CdGeN2 (space group P3m1), (11-20) surface, 4.9 Å film
functional: DFT (PBEsol)
E_surf: 0.9 J/m2

L10 NiFe (110) surface (space group P4/mmm, tetragonal), 8.7 Å slab
functional: DFT (PBEsol)
E_surf: 2.8 J/m2